First-principles data

| formula | symmetry | case | functional | remark | E_vac − E_VBM [eV] | observed |
|---|---|---|---|---|---|---|
| ordered Al0.5Ga0.5P | No. 156 | (11-20) facet, film thickness 3.9 Å | HSE06@PBE | - | 6.37 | - |
| SnSe2 | - | sheet | PBE+D3 | - | 6.10 | - |
| ordered Ge0.75Sn0.25 | No. 12 | (110) facet, 4.0 Å thick hydrogen-passivated film | DFT (r2SCAN) | - | 5.57 | - |
| zincblende gallium antimonide | No. 216 | (110) facet, film thickness 8.8 Å | PBE+D3(BJ) | - | 4.52 | ionisation energy = 4.79 eV (single crystal, (110) face, 1x1 surface) |
| BiSbSeTe2 | No. 10 | sheet, 2-layer slab | r²SCAN+D3(BJ) | - | 5.10 | - |
| CaPbS2 | No. 166 | (11-20) facet, film thickness 8.1 Å | DFT (PBE) | - | 4.41 | - |
| ordered Ga0.5Al0.5N | No. 166 | (11-20) facet, film thickness 8.9 Å | DFT-LDA | - | 5.01 | - |
| LiGaO2 (lithium gallate) | No. 123 | (110) facet, film thickness 4.2 Å | DFT (PBE) | - | 5.83 | - |
| α-tin | - | (001) facet, 11.6 Å thick hydrogen-passivated film | r²SCAN+SOC | - | 4.81 | - |
| AgInS2 (silver indium sulfide) | No. 33 | (110) facet, film thickness 10.6 Å | DFT (r2SCAN) | - | 6.03 | - |
| InGaPAs | - | (11-20) film, about 8 Å thick (on the ordered crystal's own axes), with N for the outermost As | HSE06@PBE | - | 5.66 | - |
| TlGaTe2 (thallium gallium telluride) | No. 140 | (101) facet, film thickness 7.9 Å | LAK | - | 4.90 | - |
| AlBN2 | - | sheet | DFT-LDA | - | 5.88 | - |
| Al2PBr | - | sheet | PBEsol+SOC | - | 4.81 | - |
| CdAs2O6 (cadmium metaarsenate) | No. 162 | (11-20) facet, film thickness 7.3 Å | DFT (PBEsol) | - | 7.68 | - |
| monoclinic aluminum niobate | - | (100) facet, film thickness 17.4 Å | DFT (PBEsol) | - | 7.67 | - |
| In3Al3SbP2As3 | No. 157 | (10-10) facet, film thickness 18.6 Å | DFT (PBEsol) | - | 4.94 | - |
| InGaP2 | Pmn21 | (110) surface, 3.6 Å film | DFT (PBEsol) | - | 4.75 | - |
| β-sodium disulfide | - | (11-20) facet, film thickness 4.5 Å | DFT (PBEsol) | - | 3.73 | - |
| LaCuOSe (lanthanum copper oxyselenide) | No. 129 | (100) facet, film thickness 4.1 Å | rVV10 | - | 4.14 | - |
| GaAl2As2P | Cm | (010) surface, 10.0 Å film | AM05 | - | 5.24 | - |
| ordered Hg0.5Zn0.5Se0.5Te0.5 | No. 160 | (11-20) facet, film thickness 6.4 Å | DFT (PBE) | - | 5.08 | - |
| ordered SnPtS1.5Se2.5 | No. 6 | sheet, number of layers: 1 | rVV10 | doubtful | 6.00 | - |
| HfSnO4 | No. 65 | (100) facet, film thickness 6.8 Å | DFT (PBEsol) | - | 7.78 | - |
| ZnSnPAs | No. 9 | (010) facet, film thickness 8.2 Å | HSE03 | - | 5.34 | - |
| β-copper(I) tetraiodomercurate(II) | No. 121 | (101) facet, film thickness 16.2 Å | DFT-LDA | - | 5.15 | - |
| Sc2AlN3 | No. 63 | (001) facet, film thickness 8.7 Å | DFT (PBE) | - | 3.52 | - |
| alpha-germanium | - | (001) facet, 18.7 Å thick hydrogen-passivated film | DFT (PBE) | - | 4.46 | - |
| Si2CN4 | Aea2 | (100) surface, 13.8 Å film | HSE06@PBE | - | 7.48 | - |
| rutile MgF2 | P42/mnm | (001) surface, 7.6 Å film | DFT (PBEsol) | - | 7.77 | - |
| ordered Hf0.5Ti0.5O2 | No. 13 | (001) facet, film thickness 10.2 Å | PBEsol0 | - | 8.29 | - |
| ordered Hf0.75Zr0.25S0.25Se1.75 | No. 8 | sheet, 2-layer slab | PBE+D3(BJ) | - | 5.54 | - |